DFT results

[Ca(OH)(H$_2$O)$_6$]⁺(aq), capped trigonal prismatic, singlet
functional: B3LYP-D4/C-PCM with 12 explicit outer waters
average Ca–OH bond length: 2.348 Å
average Ca–OH₂ bond length: 2.480 Å
mean number of H-bonds donated by the solute to the outer waters: 11.5
average number of hydrogen bonds accepted from outer-sphere water molecules: 5.5